Simulation summary

At the DFT (r2SCAN) level, orthorhombic Ba3Au3Zn8 (Immm) shows an ε″ (interband, 0.5 eV) of 86, an ε″ (interband, 0.75 eV) of 39, an ε″ (interband, 1 eV) of 23, an ε″ (interband, 1.25 eV) of 20, an ε″ (interband, 1.5 eV) of 17 and an ε″ (interband, 2 eV) of 13.